Computed values

formula  space group  theory  remark  magnetic moment [μB/atom]
Y3Ir2Ge6  Immm, #71  DFT (r2SCAN)  -  0.0
ordered Hf0.8Zr0.2N  I4/m, #87  DFT (r2SCAN)  -  0.0
ordered Cs0.25Rb0.75VF3  P63/mmc, #194  r²SCAN+U  -  0.0
Ba2Nd2Cd2H  P-4m2, #115  r²SCAN+rVV10  4f moments left out  0.0
Ti3WRu3  R-3, #148  DFT (r2SCAN)  -  0.0
CaLu2O4  Pnma, #62  DFT (r2SCAN)  -  0.0
CeCoGa  Pnma, #62  DFT (r2SCAN)  -  0.0
Li4Hg29Mn2Se32  Cm, #8  r²SCAN+rVV10  -  0.0
Lu4Pd3  I4/mmm, #139  DFT (r2SCAN)  -  0.0
W5Os2Ir5  P2/m, #10  DFT (r2SCAN)  -  0.0
V5O12  P-1, #2  DFT (r2SCAN)  the magnetic order is undecided  0.1
Pd2SiSe4  I4/m, #87  rev-vdW-DF2  -  0.0